First-principles data

Crystal  Symmetry  Functional  Result
PtBa2  No. 166  r2SCAN  phonon-limited electrical resistivity at 300 K in the lowest-resistivity direction 20.74 micro-ohm cm
AlLuTe  No. 129  PBEsol  mean atomic volume 23.6 Å³/atom